Calculations on ScHfN<sub>2</sub> in No. 141 (wavelength: 633, thickness: 10) with PBEsol, for the best-conducting or the mean polarisation yield an energy of the lowest plasmon for the best-conducting or the mean polarisation of 2.33 eV.
Calculations on MgAu<sub>2</sub> in No. 139 with r²SCAN, for the best-conducting or the mean polarisation yield an energy of the lowest plasmon for the best-conducting or the mean polarisation of 2.93 eV.
With r²SCAN, for the best-conducting or the mean polarisation, we obtain for V<sub>2</sub>Pd in No. 129 an energy of the lowest plasmon for the best-conducting or the mean polarisation of 10.97 eV.
With r²SCAN, for the best-conducting or the mean polarisation, we obtain for Tl4O in P-3m1 (wavelength: 633, thickness: 10) an energy of the lowest plasmon for the best-conducting or the mean polarisation of 10.69 eV.
Calculations on Lu<sub>2</sub>YS<sub>4</sub> in No. 65 (wavelength: 633, thickness: 10) with PBEsol, for the best-conducting or the mean polarisation yield an energy of the lowest plasmon for the best-conducting or the mean polarisation of 1.54 eV.
With r²SCAN, for the best-conducting or the mean polarisation, we obtain for BaGe2 in P-3m1 (remark: above a zero of ε1 at 0.28 eV that is too damped to count) an energy of the lowest plasmon for the best-conducting or the mean polarisation of 11.07 eV.
With r²SCAN+rVV10, for the best-conducting or the mean polarisation, we obtain for Au<sub>2</sub>HgSn<sub>3</sub> in No. 193 an energy of the lowest plasmon for the best-conducting or the mean polarisation of 11.32 eV.
Calculations on In<sub>4</sub>SiP in No. 164 with r²SCAN, for the best-conducting or the mean polarisation yield an energy of the lowest plasmon for the best-conducting or the mean polarisation of 12.75 eV.
With r²SCAN+rVV10, for the best-conducting or the mean polarisation, we obtain for NaMgSn in P63/mmc an energy of the lowest plasmon for the best-conducting or the mean polarisation of 3.48 eV.
With r²SCAN+rVV10, for the best-conducting or the mean polarisation, we obtain for SrPt<sub>2</sub>Si<sub>2</sub> in No. 129 (remark: above a zero of ε1 at 2.71 eV that is too damped to count) an energy of the lowest plasmon for the best-conducting or the mean polarisation of 16.73 eV.
Calculations on PbTh<sub>2</sub>N<sub>2</sub> in No. 139 (wavelength: 633, thickness: 10) with r²SCAN, for the best-conducting or the mean polarisation yield an energy of the lowest plasmon for the best-conducting or the mean polarisation of 1.79 eV.
Calculations on CaNiGe in No. 129 with r²SCAN, for the best-conducting or the mean polarisation yield an energy of the lowest plasmon for the best-conducting or the mean polarisation of 14.16 eV.